First-principles data

formula, theory, result
Σ = 5 (210) boundary in copper containing sulfur in interstitial void 1, "r2SCAN (VASP, on a learned potential's structure, cutoff ev: 450, mesh ang: 32)", grain boundary segregation energy per defect -1.20 eV; grain boundary energy -0.33 J m-2
Ru(11-22) GB with O_i at site 1, PET-MAD (a learned potential), grain boundary segregation energy per defect -0.51 eV; grain boundary expansion 0.309 Å
2-fold supercell of the Σ5(210) GB in Cu containing C at interstitial position 3, PET-MAD (a learned potential), grain boundary segregation energy per defect -0.7 eV; grain boundary energy 0.58 J m-2; grain boundary expansion 0.423 Å
Σ17(530) GB in Cu with O occupying interstitial position 1, PET-MAD (a learned potential), grain boundary segregation energy per defect -1.18 eV; grain boundary expansion 0.401 Å
Ru(10-14) GB with C_i at site 1, r2SCAN, grain boundary segregation energy per defect -1.66 eV; grain boundary energy 0.872 J m-2; grain boundary expansion 0.385 Å; specific grain boundary resistance 0.675 fΩ m²
Ru (20-21) grain boundary with substitutional S at the tight site, r2SCAN, grain boundary segregation energy per defect -0.97 eV; grain boundary energy 0.37 J m-2; grain boundary expansion 0.602 Å; specific grain boundary resistance 0.48 fΩ m²
Σ3(111) boundary in molybdenum containing an interstitial sulfur impurity at site 1, "r2SCAN (our DFT code, on a learned potential's structure, mesh ang: 32)", grain boundary segregation energy per defect -2.29 eV; grain boundary energy -0.0500 J m-2
Σ11(113) grain boundary in rhodium with hydrogen occupying interstitial position 1, "HSE06 (VASP, on a learned potential's structure, coarse mesh)", grain boundary segregation energy per defect -0.13 eV; grain boundary energy 0.41 J m-2
a (10-15) grain boundary in Ru with C in hole 1 and C in hole 3 and O for its tight atom, "r2SCAN (our DFT code, on a learned potential's structure, grain ang: 15, mesh ang: 48, relaxed ang: 10)", grain boundary segregation energy per defect -1.40 eV
Σ11(113) grain boundary in iridium with oxygen occupying interstitial position 1, "r2SCAN (our DFT code, on a learned potential's structure, grain ang: 15, mesh ang: 48, relaxed ang: 10)", grain boundary segregation energy per defect -1.70 eV; grain boundary energy -1.58 J m-2
Mo Σ3(111) grain boundary with O substituted at the loose site (2× supercell), "r2SCAN (our DFT code, on a learned potential's structure, mesh ang: 32)", grain boundary segregation energy per defect -2.08 eV; grain boundary energy 1.11 J m-2
2-fold supercell of the Mo Σ13(134) CSL boundary with a compressed-site monovacancy, PET-MAD (a learned potential), grain boundary segregation energy per defect -0.0127 eV; grain boundary energy 2.569 J m-2; grain boundary expansion 0.349 Å
Σ13(510) Mo grain boundary with C substituted at the tight site, "r2SCAN (our DFT code, on a learned potential's structure, grain ang: 16, mesh ang: 45, relaxed ang: 11)", grain boundary segregation energy per defect -1.42 eV; grain boundary energy 1.05 J m-2
"Σ13(134) grain boundary in Mo with O at interstitial site 3, C at the roomy substitutional site and a vacancy at the tight site", "PET-MAD (a learned potential, grain ang: 11)", grain boundary segregation energy per defect -1.38 eV; grain boundary energy 0.77 J m-2; grain boundary expansion 1.15 Å
a Σ19(331) grain boundary in Ir with F for its roomy atom, r2SCAN, grain boundary segregation energy per defect -2.74 eV; grain boundary energy -1.29 J m-2; grain boundary expansion 1.17 Å; specific grain boundary resistance 1.040 fΩ m²
"Cu Σ11(113) GB + V_Cu (tight site, 2× cell)", "HSE06 (our DFT code, on a learned potential's structure, coarse mesh)", grain boundary segregation energy per defect -0.111 eV; grain boundary energy 1.086 J m-2
a (10-11) grain boundary in Ru with C in hole 3 and S for its tight atom, r2SCAN, grain boundary segregation energy per defect -0.78 eV; grain boundary expansion 2.22 Å